DFT results

Task: estimate the PBE+D3 result for an ultrathin sheet of CaCdI₄ (space group P2/m, #10) (1 layer).
Answer: directional harmonic mean hole mass ⟨1/mh*⟩⁻¹ 0.833 m_e

Q: What does LDA give for an ultrathin sheet of 2H-tungsten(IV) telluride (2 layers)?
A: The directional harmonic mean hole mass ⟨1/mh*⟩⁻¹ is 0.425 m_e.

Task: estimate the GLLB-SC result for SnGeS₂Se₂ (space group C2/m, #12).
Answer: directional harmonic mean hole mass ⟨1/mh*⟩⁻¹ 0.497 m_e

Task: estimate the PBE result for Al₂InB₃N₆ (space group Cm, #8) (remark: doubtful).
Answer: directional harmonic mean hole mass ⟨1/mh*⟩⁻¹ 0.847 m_e

Task: estimate the PBE+D3(BJ) result for a sheet of Sn3GeS4Se4 (space group P3m1) (1 layer).
Answer: directional harmonic mean hole mass ⟨1/mh*⟩⁻¹ 0.358 m_e

Task: estimate the PBEsol result for Ga₂Te₂Se (space group Cc, #9).
Answer: directional harmonic mean hole mass ⟨1/mh*⟩⁻¹ 0.316 m_e

Q: What does PBE give for Hg₄ZnCdTe₆ (space group C2, #5) (remark: doubtful)?
A: The directional harmonic mean hole mass ⟨1/mh*⟩⁻¹ is 0.499 m_e.

Q: What does PBE give for BaCaW₂O₈ (space group I4̄, #82) (remark: doubtful)?
A: The directional harmonic mean hole mass ⟨1/mh*⟩⁻¹ is 2.410 m_e.

Q: What does PBE give for Sc₃In₂N₅ (space group C2/m, #12) (remark: doubtful)?
A: The directional harmonic mean hole mass ⟨1/mh*⟩⁻¹ is 0.792 m_e.

Q: What does PBEsol give for Y₂SiGeO₇ (space group Cm, #8)?
A: The directional harmonic mean hole mass ⟨1/mh*⟩⁻¹ is 2.864 m_e and the alloy formation enthalpy from the C2/m parent compounds Y₂Si₂O₇ and Y₂Ge₂O₇ is 5.475 meV per atom.

Q: What does PBE+D3(BJ) give for an ultrathin sheet of HfZrSe₄ (space group P2₁/m, #11) (1 layer)?
A: The directional harmonic mean hole mass ⟨1/mh*⟩⁻¹ is 0.172 m_e.

Task: estimate the PBE result for MgCd₂ZnTe₄ (space group I4̄, #82).
Answer: directional harmonic mean hole mass ⟨1/mh*⟩⁻¹ 0.206 m_e

Q: What does PBE+D4 give for a sheet of Bi3SbTe6 (space group Cm) (1 layer)?
A: The directional harmonic mean hole mass ⟨1/mh*⟩⁻¹ is 0.527 m_e.

Q: What does PW91 give for BN (space group P-6m2) (remark: doubtful)?
A: The directional harmonic mean hole mass ⟨1/mh*⟩⁻¹ is 0.945 m_e.

Q: What does PBEsol give for Hf₂ZrSnO₈ (space group I4̄2m, #121)?
A: The directional harmonic mean hole mass ⟨1/mh*⟩⁻¹ is 1.557 m_e.

Task: estimate the GFN1-xTB (tight binding) result for HfGeSi4N8 (space group Pm).
Answer: directional harmonic mean hole mass ⟨1/mh*⟩⁻¹ 2.958 m_e, G_VRH 32.56 GPa, modulus of elasticity (Hill average) 91.28 GPa, highest zone-center phonon frequency of the computed cell 991.7 cm⁻¹, ν (Hill average) 0.402 and longitudinal wave velocity of the polycrystalline aggregate 6.582 km/s

Task: estimate the PBEsol result for Ge₂Hf₃SiN₈ (space group Pm, #6) (remark: doubtful).
Answer: directional harmonic mean hole mass ⟨1/mh*⟩⁻¹ 1.406 m_e

Task: estimate the LDA result for ScGe2SbS5 (space group P3m1).
Answer: directional harmonic mean hole mass ⟨1/mh*⟩⁻¹ 0.506 m_e

Task: estimate the PBE result for Cd₂MgZnSn₄O₁₂ (space group R3, #146) (remark: doubtful).
Answer: directional harmonic mean hole mass ⟨1/mh*⟩⁻¹ 3.073 m_e

Q: What does rVV10 give for an ultrathin sheet of In₂SeS (space group R3m, #160) (2 layers)?
A: The directional harmonic mean hole mass ⟨1/mh*⟩⁻¹ is 2.533 m_e.

Q: What does PBE give for Cd₃Zn₂S₃TeSe (space group P1, #1)?
A: The directional harmonic mean hole mass ⟨1/mh*⟩⁻¹ is 0.291 m_e.

Q: What does LDA give for Cd₃Br₄Cl₂ (space group P1̄, #2) (remark: doubtful)?
A: The directional harmonic mean hole mass ⟨1/mh*⟩⁻¹ is 1.179 m_e.

Q: What does r2SCAN give for Ca₂HfZrS₆ (space group Pmc2₁, #26)?
A: The directional harmonic mean hole mass ⟨1/mh*⟩⁻¹ is 0.661 m_e.

Q: What does PBE give for Li₂TaNbO₆ (space group C2, #5) (remark: doubtful)?
A: The directional harmonic mean hole mass ⟨1/mh*⟩⁻¹ is 1.503 m_e.

Task: estimate the LDA result for Ge₈S₄TeSe₃ (space group Cm, #8).
Answer: directional harmonic mean hole mass ⟨1/mh*⟩⁻¹ 0.308 m_e

Q: What does PBEsol give for Al₄BSbAs₄ (space group Imm2, #44)?
A: The directional harmonic mean hole mass ⟨1/mh*⟩⁻¹ is 0.217 m_e and the alloy formation enthalpy from the Imm2 parent compounds Al₄BSb₅ and Al₄BAs₅ is -26.62 meV per atom.

Task: estimate the mBJ result for Al₂TaNbO₈ (space group Cmmm, #65).
Answer: directional harmonic mean hole mass ⟨1/mh*⟩⁻¹ 1.879 m_e

Q: What does PBE give for GaScAl2B2N6 (space group Cm) (remark: doubtful)?
A: The directional harmonic mean hole mass ⟨1/mh*⟩⁻¹ is 1.468 m_e.

Q: What does PBEsol give for YNbO4 (space group P2/c)?
A: The directional harmonic mean hole mass ⟨1/mh*⟩⁻¹ is 1.713 m_e.

Task: estimate the LDA result for Cd₃ZnTeSSe₂ (space group Cm, #8).
Answer: directional harmonic mean hole mass ⟨1/mh*⟩⁻¹ 0.160 m_e, G_VRH 18.82 GPa, modulus of elasticity (Hill average) 51.09 GPa, highest zone-center phonon frequency of the computed cell 276.1 cm⁻¹ and alloy formation enthalpy from the Cmm2 parent compounds Cd₃ZnS₂Se₂ and Cd₃ZnTe₂Se₂ 10.92 meV per atom

Q: What does LDA give for an ultrathin sheet of gallium monosulfide (space group P6̄m2, #187) (2 layers)?
A: The directional harmonic mean hole mass ⟨1/mh*⟩⁻¹ is 3.949 m_e.

Q: What does PBEsol give for Si₃GeCSn (space group P1, #1) (remark: doubtful: the gap is so narrow that the bands may be inverted)?
A: The directional harmonic mean hole mass ⟨1/mh*⟩⁻¹ is 0.242 m_e.